Computed values

When a gain peak (mostly the C-C stretch of CH bonded to two C and Ru) in the infrared difference spectrum (after less before, reacting groups only, field normal to the surface, 20 cm-1 line width) of the step RuCp2 → Ru(C5H5)* + C5H5* on clean Mo(110) surface (cell area 1.1 nm²) is calculated with r2SCAN+rVV10 (remark: such values missed their lab check in r2SCAN+rVV10; the product may have lower forms), the ω_harm is 1131 1/cm. We ran RPBE ΔSCF on r2SCAN+rVV10 geometries on a surface Pd atom (bonded to H and 9 Pd, and to Ge of the adsorbate; 0.1 Å above the adsorbate-free surface's top heavy atom; one of 3 alike) beside reacted GeH4 (split into GeH (on Pd) and 3 × H (on Pd)) on clean Pd(111) surface (coverage = 0.95/nm2) (remark: its lab check passed, but had no case like this; other products may be lower) and found that its Pd 3d5/2 core-level binding energy (CLBE, Fermi-level reference, aligned to one measured peak) is 335.87 eV and its palladium 3d5/2 core-electron binding energy shift (ΔCEBE) from the same level in the substrate is 0.78 eV. We ran LAK on r2SCAN geometries on an O atom (neighbours Ga at 1.78 Å (which has 3 O), In at 2.05 Å (5 O), In at 2.14 Å (6 O); 3.09 Å from the defect) at an O vacancy (charge +1; the missing O was bonded to 3 Ga; nearest metals Ga at 1.9 Å, Ga at 2.0 Å, Ga at 2.4 Å, Ga at 2.9 Å and In at 3.7 Å) in amorphous In-Ga oxide (In:Ga = 1:5) (remark: not checked against measurements; a learned potential made the glass; this form is never the stable one in HSE06) and found that its ¹⁷O isotropic hyperfine coupling constant is -27.5 MHz, its smallest-magnitude ¹⁷O A-tensor principal component is -18.6 MHz, its intermediate-magnitude principal value of the ¹⁷O hyperfine tensor is -19.1 MHz and its ¹⁷O hyperfine principal value (largest in magnitude) is -45.0 MHz. When Ga on Al's site in OsAl [Pm-3m] (rich limits set by the pure elements or spontaneous vacancies, ignoring other compounds) is calculated with r2SCAN meta-GGA (remark: not checked against measurements), the defect formation energy of dissolved Ga, Os-rich chemical potentials, bulk Ga reference is 0.10 eV and the defect formation energy of dissolved Ga, Al-rich chemical potentials, bulk Ga reference is 0.99 eV.